First-principles data

## WMo2TaSe8 [P-6m2]
GGA-PBEsol results
remark: doubtful
density of states within about 0.4 eV of the Fermi level: 0.201 states/eV per atom

## Hf3Nb5N8 [Pmm2]
r2SCAN+SOC results
density of states within about 0.4 eV of the Fermi level: 0.288 states/eV per atom